compound & space group & case & method & remark & m$_e$* [m₀] \\
\hline
Cd2Zn3Se4Te & Imm2 & - & revPBE & - & 0.07 \\
ordered AlP$_{0.75}$As$_{0.25}$ & Cm, no. 8 & - & DFT (PBE) & doubtful & 0.33 \\
AgRbCsAsCl$_6$ & F$\bar{4}$3m, no. 216 & - & DFT (PBEsol) & - & 0.33 \\
Ba$_2$SrF$_6$ & P$\bar{3}$m1, no. 164 & [0001], [11$\bar{2}$0] shear strain component = +3.38% & DFT (r2SCAN) & - & 0.51 \\
Zn$_2$MgO$_3$ & Imm2, no. 44 & under uniaxial strain of +2% in the [010] direction, other dimensions fixed & DFT (PBE) & - & 0.22 \\
HfZr3Se8 & Amm2 & - & LAK & - & 0.65 \\
AlSr$_2$SbO$_6$ & Fm$\bar{3}$m, no. 225 & +2.25% axial strain in the [110] direction & PW91 & - & 0.27 \\
tetragonal BaO$_2$ & I4/mmm, no. 139 & - & GLLB-SC & - & 0.57 \\
ordered LiTa$_{0.5}$Nb$_{0.5}$O$_3$ & C2/c, no. 15 & - & r2SCAN+rVV10 & - & 1.54 \\
Li$_5$PS$_4$Cl$_2$ & Amm2, no. 38 & under uniaxial strain of +1.5% in the [010] direction, other dimensions fixed & DFT (LDA) & - & 1.20 \\
HgPb$_3$S$_2$Se$_2$ & Cm, no. 8 & - & DFT (LDA) & - & 0.28 \\
YLa$_3$O$_6$ & Pm, no. 6 & ε$_{biax}$ = -1.5% in the (001) plane, all other strains zero & DFT (PBEsol) & - & 1.21 \\
Y2O3 & R-3c & +1.5% biaxial strain in the (0001) plane, other dimensions held & DFT (PBE) & - & 0.49 \\
SnHfSrBaO$_6$ & Pmmm, no. 47 & - & PBEsol+U & - & 0.34 \\
Zn$_2$Pb$_3$SeTe$_4$ & C2/m, no. 12 & - & DFT (r2SCAN) & - & 0.27 \\
ordered Cd$_{0.75}$Mg$_{0.25}$Se$_{0.75}$Te$_{0.25}$ & P3m1, no. 156 & +0.5% axial strain in the [11$\bar{2}$0] direction & DFT (PBEsol) & - & 0.08 \\
Mg3NH3 & Pm-3m & - & GLLB-SC & - & 0.49 \\
ordered W$_{0.5}$Mo$_{0.5}$Te$_2$ & P$\bar{6}$m2, no. 187 & - & DFT (r2SCAN) & - & 0.48 \\
H2ZnSO5 & P-1 & -3.6% biaxial strain in the (100) plane & DFT (r2SCAN) & - & 0.48 \\
ordered W$_{0.25}$Mo$_{0.75}$S$_{1.5}$Se$_{0.5}$ & Pm, no. 6 & - & GFN1-xTB (tight binding) & doubtful: it relaxed to a cell whose proportions differ from the given one's by over 8% & 0.90 \\
GaPSe$_4$ & I$\bar{4}$, no. 82 & -3.6% (001) biaxial strain & RPBE & - & 1.11 \\
ZrAl$_2$SrO$_6$ & P4/mmm, no. 123 & - & DFT (PBEsol) & - & 0.59 \\
ordered In$_{0.125}$Ga$_{0.75}$Al$_{0.125}$N & Cm, no. 8 & under uniaxial strain of +3% in the [100] direction, other dimensions fixed & PBEsol+D3(BJ) & - & 0.15 \\
AlSc$_2$YN$_4$ & R3m, no. 160 & - & r2SCAN+SOC & - & 0.30 \\
Cs2HgF4 & I4/mmm & at 2 GPa & DFT (r2SCAN) & - & 0.59 \\
ordered W$_{0.75}$Mo$_{0.25}$Se$_2$ & Imm2, no. 44 & under uniaxial strain of +3% in the [001] direction, other dimensions fixed & rVV10 & - & 0.69 \\
TiSiC2 & Cm & at 6 GPa & TPSS & - & 1.52 \\
Al3B5N8 & Cm & +2% uniaxial strain along [100] & DFT (PBEsol) & doubtful & 0.42 \\
Zn$_3$Cd$_3$STe$_5$ & Cm, no. 8 & -1.5% (001) biaxial strain & DFT (PBEsol) & - & 0.08 \\
Al$_3$P$_2$As & Imm2, no. 44 & - & DFT (LDA) & doubtful & 0.31 \\
Ga$_2$AlIn$_3$S$_3$Se$_3$ & Cm, no. 8 & - & DFT (r2SCAN) & - & 0.20 \\
MoW$_2$S$_6$ & Cm, no. 8 & +1.2% (001) biaxial strain & PBE+D3(BJ) & doubtful & 0.62 \\